DFT results

Ge4SeS3 in P-1, La on Ge's site, an ordered alloy, on the 2i site with 3 S neighbours at a mean 2.44 Å, with the pure elements as reservoirs by rev-vdW-DF2 with HSE06 band edges (remark: not converged with the cell's size; not checked against measurements) => formation energy (E_F = E_g/2) -3.76 eV, energetically most favorable charge state, Fermi level halfway between VBM and CBM 1 e
cristobalite-like GeSe2 in I-42d, interstitial Ta, with the pure elements as reservoirs by r²SCAN+rVV10 with HSE06 band edges (remark: a lower state may be missing; not checked against measurements) => formation energy (E_F = E_g/2) 1.45 eV, energetically most favorable charge state, Fermi level halfway between VBM and CBM 1 e